DFT results

r2SCAN+rVV10 gives the reaction Ru(tmm)(CO)3 → Ru(tmm)(CO)2* + CO* (Ru(tmm)(CO)3 = tricarbonyl(trimethylenemethane)ruthenium) at a full inhibitor layer of hexanethiol (bound by HexSH → C6H13S* + ½ H2; 5.7 per nm²) on bare Ru(0001) surface (A = 1.57 nm² per cell) (remark: a spectator ligand has slipped on or left its metal; the inhibitors move aside, over an unknown barrier) a partial charge of the reacting C atom at the transition state from Bader analysis of 0.41 e.
r2SCAN+rVV10 predicts that the reaction Hf(NMe2)4 → C8H23HfN4* + H* (by C-H scission; Hf(NMe2)4 = tetrakis(dimethylamido)hafnium) at a full inhibitor layer of pyrrole (bound by pyrrole → C4H4N* + ½ H2; 4.0 per nm²) on bare Cu(111) surface (A = 1.48 nm² per cell) (remark: the inhibitors move aside, over an unknown barrier) has a partial charge of the reacting C atom at the transition state from Bader analysis of 0.56 e and a partial charge of the reacting H atom at the transition state from Bader analysis of -0.23 e.
r2SCAN+rVV10 predicts that the reaction aniline → C6H6N* + H* (by C-H scission, on the surface's metal atoms) on pristine TiN(100) (A = 1.16 nm² per cell) has a partial charge of the reacting C atom at the transition state from Bader analysis of -0.24 e and a partial charge of the reacting H atom at the transition state from Bader analysis of -0.28 e.
r2SCAN+rVV10 gives the reaction C4H11OSi* + H2O → SiMe3(OMe) + OH* at a full inhibitor layer of methoxytrimethylsilane (bound by SiMe3(OMe) → SiC4H11O* + ½ H2; 2.7 per nm²) on bare W(110) surface (A = 1.48 nm² per cell) (remark: some of the layer's molecules broke further as it was packed) a partial charge of the reacting C atom at the transition state from Bader analysis of -1.24 e and a partial charge of the reacting H atom at the transition state from Bader analysis of 0.49 e.
r2SCAN+rVV10 predicts that the reaction GaMe3 → C3H8Ga* + H* (by C-H scission; GaMe3 = trimethylgallium) at a full inhibitor layer of aniline (bound by aniline → C6H6N* + ½ H2; 2.6 per nm²) on bare Mo(110) (1.54 nm² cell) (remark: the inhibitors move aside, over an unknown barrier) has a partial charge of the reacting C atom at the transition state from Bader analysis of -0.69 e and a partial charge of the reacting H atom at the transition state from Bader analysis of -0.09 e.